DFT results

Task: estimate the RPBE//r²SCAN+rVV10 result for the reaction ZnCl2(N2H4)* + 2 H* (on O) → Zn vacancy holding 2 H + ZnCl2(N2H4)(g) at a top Zn atom (originally bonded to 3 O) on bare wz-ZnO(10-10) (periodic surface cell, 1.34 nm² in area) (remark: not checked against measurements; a state may be metastable).
Answer: desorption energy (E_des) of the etch product 1.69 eV

Q: What does RPBE//r²SCAN+rVV10 give for the reaction Al(DME)* + 3 F* → Al vacancy + AlF3(DME)(g) (DME = 1,2-dimethoxyethane) at a top Al atom (originally bonded to 3 O and 3 F) on fluorinated α-phase Al2O3(0001) with 15.3 F per square nanometre (periodic surface cell, 1.37 nm² in area) (remark: not checked against measurements; a state may be metastable)?
A: The desorption energy (E_des) of the etch product is 0.34 eV.

Q: What does ωB97M-V//r²SCAN+rVV10 give for the reaction Al(SCH3)2* + F* → AlF(SCH3)2(g) at the added Al atom (originally bonded to 5 F) on α-AlF3(01-12) with one added AlF3 unit (1.92 nm² cell) (remark: not checked against measurements)?
A: The desorption energy (E_des) of the etch product is 3.72 eV.

Task: estimate the HSE06-D3(BJ)//r²SCAN+rVV10 result for the reaction Hf(acac)3* + F* → HfF(acac)3(g) at the added Hf atom (originally bonded to 6 F) on HfF4(100) with one added HfF4 unit (1.52 nm² cell) (remark: not checked against measurements; a state may be metastable; crowded by its periodic images).
Answer: desorption energy (E_des) of the etch product 3.44 eV

Task: estimate the ωB97M-V//r²SCAN+rVV10 result for the reaction Ga(hfac)3* → Ga(hfac)3(g) at the added Ga atom (originally bonded to 6 F) on (01-12) GaF3 with one additional GaF3 unit (periodic surface cell, 2.01 nm² in area) (remark: not checked against measurements; a state may be metastable).
Answer: desorption energy (E_des) of the etch product 2.47 eV

Task: estimate the rev-vdW-DF2//r²SCAN+rVV10 result for the reaction Zr(py)* + 4 F* → ZrF4(py)(g) (py = pyridine) at the added Zr atom (originally bonded to 6 F) on (100) surface of β-ZrF4 with one ZrF4 unit added (periodic surface cell, 1.54 nm² in area) (remark: not checked against measurements).
Answer: desorption energy (E_des) of the etch product 1.98 eV

Task: estimate the r²SCAN+rVV10 result for the reaction Hf(OCH3)2* + 2 F* → Hf vacancy + HfF2(OCH3)2(g) at a top Hf atom (originally bonded to 6 F) on HfF4 in the amorphous phase (periodic surface cell, 1.39 nm² in area) (remark: not checked against measurements; one site of one small amorphous model).
Answer: desorption energy (E_des) of the etch product 3.71 eV

Task: estimate the r²SCAN+rVV10 result for the reaction In(hfac)* + 2 F* → In vacancy + InF2(hfac)(g) at a top In atom (originally bonded to 3 O and 3 F) on surface-fluorinated bixbyite In2O3(111) (F coverage: 3.4 atoms/nm²) (periodic surface cell, 1.78 nm² in area) (remark: not checked against measurements; a state may be metastable).
Answer: desorption energy (E_des) of the etch product 5.87 eV